{"compound": "Ag₂Mg₄Ca(001) surface", "space_group": "P4₂/mnm", "system": "6.8 Å film", "method": "GGA-PBEsol", "remark": "doubtful", "electronic density of states near the Fermi level (within about 0.2 eV) [states/eV per atom]": 0.552}
{"compound": "Ir₈Mo", "system": "slab model of the (100) surface, about 8 Å thick ({110} on the underlying cubic axes)", "method": "GGA-PBEsol", "electronic density of states near the Fermi level (within about 0.2 eV) [states/eV per atom]": 1.049}
{"compound": "Co3AgCu2", "space_group": "P3m1", "system": "(11-20) surface, 6.4 Å film", "method": "GGA-PBEsol", "electronic density of states near the Fermi level (within about 0.2 eV) [states/eV per atom]": 0.887, "near-E_F spin polarization [%]": -62.96, "largest local magnetic moment (spin contribution) [Bohr magnetons]": 1.892}
{"compound": "Ru2AlSi", "space_group": "P4/mmm", "method": "HSE", "electronic density of states near the Fermi level (within about 0.2 eV) [states/eV per atom]": 0.243, "average Fermi velocity [10⁵ m/s]": 8.622}